DFT results

## a Si dangling bond (backed by three O) near the interface of SiO2 on Si(001) (model 3), 3.6 Å into the amorphous SiO2 from interface 2, total charge 0, reaction: Si• + H2O → Si-OH + H
HSE06 + transition-state theory with a kT/h prefactor results
remark: one path at one site in one model; the bonds that change differ from those named; the products have a lower arrangement; not checked against measurements
log10 of the zero-point-corrected reverse rate per second (at 125 °C): 2.0
log10 of the zero-point-corrected reverse rate per second (at 400 °C): 6.7

## bare (0001)-oriented Ru, band of the bend of CH bonded to two C and Ru (mixed with the C-C stretch of CH bonded to two C and Ru; the 2nd highest in wavenumber of 7 such; 2 modes per cell) at the reacting site after the step C5H5* → C5H4* + H* (earlier: Cp is adsorbed alone), 1.0 nm² cell
rev-vdW-DF2 results
remark: such values missed their lab check in r2SCAN+rVV10; the product may have lower forms
harmonic wavenumber (intensity-weighted mean): 1209 cm-1

## outward diffusion of F at the Ni/Si-terminated NiSi(111) surface, axes b < a < c, the most weakly bound atom of an adsorbed layer of 10.4 F atoms/nm² (8 per cell), with the others left on the surface, from its most stable site up to 2.15 Å deep to that on the surface
BEEF-vdW on rescaled rev-vdW-DF2 geometries results
remark: not checked against measurements; metastable, as a structure with another adatom moved lies lower; the saddle leads to a state with another adatom moved
overall barrier (without zero-point energy): 0.20 eV

## adsorbate-free Al (111) facet, C atom (in C3H9Pt; bonded to 3 H and Pt; C-Pt 2.13 Å; one of 2 alike) of reacted Pt(MeCp)Me3 (split into C3H9Pt (on Al) and C6H7 (on Al)), coverage 0.91 per nm²
r²SCAN on r²SCAN+rVV10 geometries results
remark: other products may be lower
Bader charge of C (ground state): -0.18 e
Bader charge of C (with the core hole, counting its charge): -1.11 e
adsorbate's gain of Bader electrons with the core hole (which overstates the charge transfer): 0.59

## ZrSiO4 [I41/amd], interstitial W, in the lowest form on its migration path
hybrid DFT (HSE06) results
remark: the supercell may bias an open shell's anisotropy; not checked against measurements
lowest principal value of the elastic dipole (positive if it expands the crystal) (charge +2, Fermi level at the valence band top): 14.2 eV
middle principal value of the elastic dipole (positive if it expands the crystal) (charge +2, Fermi level at the valence band top): 14.3 eV
highest principal value of the elastic dipole (positive if it expands the crystal) (charge +2, Fermi level at the valence band top): 26.9 eV

## a-InZnO (In:Zn = 2:1), O atom (bonded to 2 In and 2 Zn; 3.37 Å from the defect) at an O vacancy holding two H (charge +2; as one H on metal and a hydroxyl; the missing O was bonded to 1 In and 2 Zn; nearest metals Zn at 1.7 Å, In at 2.1 Å, Zn at 2.5 Å, In at 3.4 Å and In at 3.5 Å)
LAK on r²SCAN geometries results
remark: such values missed their lab check; a learned potential made the glass
quadrupole coupling C_Q of ¹⁷O: 1.79 MHz

## one oxygen atom on free-standing monolayer hexagonal BN with a four-atom pore made by removing one B and its three neighbours, where it lands
HSE06-D3(BJ) on r²SCAN+rVV10 geometries results
theoretical gap between the filled and empty levels at Γ (in a periodic sheet of 68 atoms): 4.90 eV

## acid ionization [Pb(C4H4O6)(H2O)](aq) ⇌ H⁺(aq) + [Pb(C4H3O6)(H2O)]⁻(aq), ligand, in any protonation state: L-tartrate
LC-ωPBE-D3(BJ)/SMD//B3LYP-D4 with no outer waters and a literature proton hydration energy results
remark: the same calculation in ωB97M-V/SMD missed its lab check; the method's mean absolute error on like measurements is 4.1 log units
pKa at 25 °C: 10.0

## La,Nb-codoped polar orthorhombic ZrO2 (Pca2₁) with 6.25% La and 6.25% Nb on the cation sites, (001) film at 0% biaxial strain, one quasi-random Zr28La2Nb2O64 cell, uniform polarization reversal with oxygen crossing the cation planes, through Pbcm
DFT-LDA results
remark: not checked against measurements
switching barrier: 121.6 meV per formula unit
energy of the reversed state relative to the start, with the dopants left in place: 0.6 meV per formula unit
spontaneous polarization (half the charge switched along c): 67.6 μC/cm²

## hydroxylated α-quartz SiO2(0001) (9.7 geminal silanols/nm²), etch step (*O)SiCl3 + HCl(g) + H2O(g) → *OH + H2O(g) + SiCl4(g) (HCl breaking the last Si-O back bond, with H2O as the proton's relay; once the site has reacted with 1 HCl), 1.44 nm² cell
transition-state theory on r²SCAN+rVV10 results
remark: this method missed its lab check on barriers; a higher saddle may lie on the way; a proton is already shared or passed in the adsorbed state
log10 of the rate constant of crossing the barrier in s⁻¹ (from the adsorbed state, 25 °C): -7.3
log10 of the rate constant of crossing the barrier in s⁻¹ (from the adsorbed state, 250 °C): 1.9
log10 of the rate constant of crossing the barrier in s⁻¹ (from the adsorbed state, 600 °C): 6.9

## perovskite cell of 8 SrZrO3 units with 4 of its zirconium atoms replaced by tin, one quasi-random cell, stress-free, space group P-1, pseudocubic axes a ≤ b ≤ c
DFT-LDA results
remark: not checked against measurements
lattice constant a: 4.024 Å
lattice constant b: 4.034 Å
lattice constant c: 4.035 Å
volume per formula unit: 65.50 Å³
mean bond angle at the anions that join octahedra: 155.6 degrees
largest deviation of a cell angle from 90°: 0.4 degrees

## a free-standing (011) film of 6 cation layers cut from polar orthorhombic (Pca21) ZrO2, polar axis c, bare
r²SCAN+rVV10 results
remark: not checked against measurements; it may have no barrier to the lower form; only metastable; the k-mesh can miss a band edge
electron affinity (from the bulk band edge, polarization's positive face): 1.57 eV
electron affinity (from the bulk band edge, polarization's negative face): 2.63 eV

## bare wurtzite ZnO(10-10), Al atom (in CH3Al; bonded to C, and to 3 O of the surface) of the adsorbed product of the step AlMe2* → AlMe* + Me* (earlier: AlMe3 monomer dissociates at its bond to Me), coverage 0.75 per nm²
r²SCAN+rVV10 results
remark: the product may have lower forms
bond length Al-C: 1.98 Å
shortest bond length Al-O (to the surface): 1.76 Å
longest bond length Al-O (to the surface): 1.83 Å
height above the adsorbate-free surface's top heavy atom: 0.4 Å

## hexagonal La2O3 [P-3m1], Si on La's site next to Sr on La's site, charge 0, atom: Si with 4 O at 1.65 to 1.67 Å, part of the defect
HSE06 ΔSCF on r²SCAN geometries results
remark: such values missed their lab check; the frozen core may make Si's shifts 10 to 20% too large
core-level Si 2p binding-energy shift (relative to Si on La's site at charge +1): -0.16 eV

## amorphous InGaZnO4 quenched at 3 K/ps, O atom (neighbours Ga at 1.77 Å (which has 4 O), Zn at 1.94 Å (4 O), In at 2.15 Å (5 O); 1.8 Å from the defect) at an O vacancy (charge +2; the missing O was bonded to 1 In, 1 Ga and 1 Zn; nearest metals Ga at 2.2 Å, In at 2.3 Å, Zn at 2.3 Å, Zn at 2.7 Å and Zn at 3.2 Å)
r²SCAN with a full core hole results
remark: such values missed their lab check; a learned potential made the glass
shift of the onset of the O K-edge absorption (relative to the same atom without the defect): -0.10 eV
shift of the centroid of the O K-edge absorption (relative to the same atom without the defect): 0.24 eV

## oxygen vacancy near the GeO2/Ge(001) interface, 0.4 Å into the amorphous GeO2 from interface 1
HISS results
remark: one site in one model; a metastable level in HSE06; the same calculation in HSE06 missed its lab check
transition level above valence band of Ge (-1/-2): 0.70 eV

## Si on Hf's site near the interface of HfO2 on Si(001), 6.2 Å into the amorphous HfO2 from interface 2, the lower (001) face of Si against HfO2, at a site bonded to 6 O
DFT (r2SCAN) results
remark: one site in one model; shallow levels aren't counted; includes a wider rearrangement of the stack
stable charge across the gap of Si: 0.00 e

## GaN, V_{N}-Zn_{Ga} associate, charge +1, spin 1/2, about Cs symmetry
r²SCAN on HSE06 geometries results
remark: this charge is never the stable one
net spin on all the Ga atoms: 0.55 electrons
net spin on all the N atoms: 0.37 electrons
net spin on all the Zn atoms: 0.08 electrons

## Si3N4 on (111) silicon, N atom (bonded to 3 Si at 1.69 to 1.77 Å; 3.5 Å from the defect's centre; 0.7 Å into the amorphous Si3N4 from the interface) at an N vacancy (charge +1; 1.2 Å into the amorphous Si3N4 from the interface) in a stack
r²SCAN ΔSCF on HSE06 geometries results
remark: atoms' shifts narrowly missed their lab check; one small model of the interface; atoms move off their sites
core-level N 1s binding-energy shift (relative to the same atom without the defect): 0.43 eV

## diamond (C), H_{i}-S_{C} associate, charge -1, Cs symmetry
HSE06 at r²SCAN's lattice results
bond length H-S (at the defect): 1.280 Å

## bixbyite In2O3, Mg_{In}-Hf_{In} associate, in its lowest form at each charge
HSEsol results
remark: not checked against measurements
relaxation volume (charge +1, Fermi level at the valence band top): -4.4 Å³
relaxation volume (charge +1, Fermi level at the conduction band bottom): 1.2 Å³

## second intermediate in the aqueous cleavage of the Si-Ge bond of Si(OH)2-Ge on an edge of a ten-atom cage cut from silicon and capped with H, as on a (100) face, with Si elsewhere (a cluster model of SiGe) by F⁻, 3 further explicit waters, etchant at 1 mol/L, associative path; at this point: with the bond broken and a new group on the center
ωB97M-V/SMD//B3LYP-D4 results
intrinsic atomic orbital charge on the central Si: 1.62 e
intrinsic atomic orbital charge on the leaving Ge: -0.48 e
Si-F Wiberg bond order (new bond): 0.60

## monoclinic HfO2, Ta_{Hf}-Ca_{Hf} associate, charge -2, spin 1/2, about C1 symmetry, nucleus: Hf with 7 O at 2.06 to 2.25 Å, 3.43 Å from the atom with the most spin
PBEsol on HSE06 geometries results
remark: hardly checked against measurements for such a metal; the isotropic part lacks core polarization
isotropic ¹⁷⁷Hf hyperfine coupling a: 13.1 MHz
axial ¹⁷⁷Hf hyperfine coupling b (A∥ = a + 2b): 0.68 MHz

## Zn vacancy with added 2 H near the interface of amorphous Al2O3 on ZnO(11-20), 2.3 Å into the ZnO from interface 1
DFT (r2SCAN) results
remark: one site in one model; not checked against measurements
binding energy (positive if bound) relative to 2 free H atoms (charge +1 before and after): 9.55 eV
binding energy (positive if bound) relative to 2 free H atoms (charge 0 before and after): 10.05 eV
binding energy (positive if bound) relative to 2 free H atoms (Fermi level at the VBM of ZnO): 9.99 eV
binding energy (positive if bound) relative to 2 free H atoms (Fermi level at mid-gap of ZnO): 9.56 eV
binding energy (positive if bound) relative to 2 free H atoms (Fermi level at the CBM of ZnO): 8.32 eV